Task: estimate the SevenNet-0 (machine-learned potential) result for tetragonal HfZrN<sub>2</sub> [P4/mmm] (uniaxially strained by -1% along [100]) (remark: without LO-TO splitting).
Answer: highest zone-center phonon 378 cm-1

Q: What does LDA give for rhombohedral Lu<sub>3</sub>InGaN<sub>5</sub> [R3m] (remark: without LO-TO splitting)?
A: The highest zone-center phonon is 608 cm-1.

Task: estimate the PET-OMAD-S (machine-learned potential) result for hexagonal TiTaSi<sub>2</sub> [P-6m2] (remark: without LO-TO splitting).
Answer: highest zone-center phonon 431 cm-1

Task: estimate the PET-OMat-S (machine-learned potential) result for tetragonal CdGe<sub>4</sub>S<sub>5</sub> [I4/mmm] (remark: without LO-TO splitting).
Answer: highest zone-center phonon 227 cm-1

Q: What does PBEsol give for hexagonal CaAuAs [P6<sub>3</sub>/mmc] (-1% (10-10) biaxial strain) (remark: without LO-TO splitting)?
A: The highest zone-center phonon is 221 cm-1.

Task: estimate the PBEsol result for antiperovskite Ca<sub>3</sub>SnO [Pm-3m] (+1.5% (001) biaxial strain) (remark: without LO-TO splitting).
Answer: highest zone-center phonon 319 cm-1

Task: estimate the PBE result for Li3Ge2 [P4/mbm] (remark: without LO-TO splitting).
Answer: highest zone-center phonon 407 cm-1

Q: What does PET-MAD-S 1.6 (machine-learned potential) give for trigonal ScIn<sub>2</sub>AlN<sub>4</sub> [P3m1] (remark: without LO-TO splitting)?
A: The highest zone-center phonon is 743 cm-1.

Task: estimate the PBEsol result for InGaSe2 [Pmn21] (remark: without LO-TO splitting).
Answer: highest zone-center phonon 260 cm-1

Task: estimate the PBE result for B2 NiMn [Pm-3m] (remark: without LO-TO splitting).
Answer: highest zone-center phonon 241 cm-1

Task: estimate the GFN1-xTB (tight binding) result for hexagonal titanium disulfide [P6<sub>3</sub>/mmc] (uniaxially strained by -1.5% along [0001]) (remark: doubtful: it relaxed to a cell whose proportions differ from the given one's by over 8%; without LO-TO splitting).
Answer: highest zone-center phonon 368 cm-1

Q: What does SevenNet-l3i5 (machine-learned potential) give for MoSi2C3 [P3m1] (remark: without LO-TO splitting)?
A: The highest zone-center phonon is 858 cm-1.